crystal  space group  case  method  remark  result
Fe6Pt5Ni  Immm  -  r2SCAN  -  lattice constant a 3.812 Å; lattice constant b 7.418 Å; lattice constant c 11.47 Å; density 14.02 g/cm³; mean distance to the nearest neighbour 2.621 Å; shortest distance between two atoms 2.590 Å
Zn2SnGeAs4  I-4  -  SevenNet-0 (machine-learned potential)  -  elastic constant C44 18.73 GPa; Poisson's ratio (Hill average) 0.369; longitudinal speed of sound in a polycrystal 3.726 km/s; transverse speed of sound in a polycrystal 1.698 km/s; elastic Debye temperature 195.2 K
Ir2CoAl  -  (11-20) film, about 8 Å thick, with Zn for the outermost Al  r2SCAN  -  calculated band gap 0.0 eV
CdHg2Zn2Se5  #160  (11-20) surface, 4.2 Å film  HSE06  -  calculated band gap 2.5 eV
Nb2Pd4TlGa  #47  -  PET-MAD-S 1.6 (machine-learned potential)  -  volume 17 Å³/atom
MgAg2SnTe4  #82  -  SCAN+rVV10  -  calculated widest gap near the Fermi level 0.443 eV; calculated gap between filled and empty levels 0.443 eV
CaYPt4Sn2  #187  (11-20) surface, 4.5 Å film  HISS  doubtful: it includes the strain energy of another functional's geometry  surface energy 1.2 J/m2
RuSn2  #140  Ir replacing Ru (IrRu), 1 in 8  r2SCAN  -  lattice constant a 6.395 Å; lattice constant c 5.769 Å; mean distance from the doped site to its 10 nearest neighbours 2.823 Å; change in volume per atom 0.144 %